DFT results

r2SCAN+rVV10 with HSE06 band edges predicts that Pd(001) on Ti-ended PbTiO3(100) (tetragonal perovskite structure) has an n-type barrier height of 1.41 eV.
r2SCAN+rVV10 with HSE06 band edges predicts that Fdd2 Ag2O3(110) on Pnma SrV2O6(101) has a valence band lineup (Ag2O3 measured from SrV2O6) of 0.54 eV and a conduction band lineup (Ag2O3 measured from SrV2O6) of -1.97 eV.
r²SCAN predicts that SiO2(amorphous)/HfO2(largely crystalline) with a layer of TlO_x containing 3.6×10¹⁴ cations/cm² (remark: a learned potential made the glass; this method failed its lab check) has a change in threshold voltage of -0.675 V, a change in thickness on adding the layer of 1.381 Å and an energy difference ΔE per cation relative to the parent oxide crystal of -0.894 eV.
r2SCAN+rVV10 gives Pm-3n Mo3Ga(110) on Pbam PbZrO3(100) (remark: this method failed a lab check: work of separation) a W_sep of 2.19 J m-2.
r2SCAN+rVV10 with HSE06 band edges gives the monoclinic HfSe3(001)/rhombohedral Th3N4(01-15) interface a valence band lineup (HfSe3 measured from Th3N4) of 0.01 eV and a conduction band lineup (HfSe3 measured from Th3N4) of -1.40 eV.
r2SCAN+rVV10 predicts that P-31m Ta2N(10-10) on Pnma SrCaGe(001) (remark: this method failed a lab check: work of separation) has a W_sep of 1.96 J m-2.
r2SCAN+rVV10 gives a trigonal Ti2O(0001)/rhombohedral Ga2O3(0001) junction (remark: this method failed a lab check: work of separation) a W_sep of 2.70 J m-2.
r2SCAN+rVV10 predicts that a rhombohedral MgAl2Se4(0001)/rhombohedral ZnTiO3(0001) junction has a W_sep of 0.38 J m-2, a shortest interfacial contact distance of 2.83 Å and an interface dipole (ID) of -0.63 eV.
r2SCAN+rVV10 gives a C15 ZrW2(100)/cubic MnSe(100) junction (remark: this method failed a lab check: work of separation) a W_sep of 3.19 J m-2.
r2SCAN+rVV10 with HSE06 band edges gives Amm2 BaTiO3(100) on F-43m YNiSb(100) a valence band lineup (BaTiO3 measured from YNiSb) of -3.46 eV and a conduction band lineup (BaTiO3 measured from YNiSb) of -0.34 eV.
r2SCAN+rVV10 predicts that a rhombohedral MoS2(0001)/orthorhombic LaFeO3(110) junction has a W_sep of 0.39 J m-2, a shortest interfacial contact distance of 3.05 Å and an interface dipole (ID) of 0.17 eV.
r²SCAN predicts that ZnO(10-10) covered by La3In has an interfacial energy γ of -5.50 J m-2.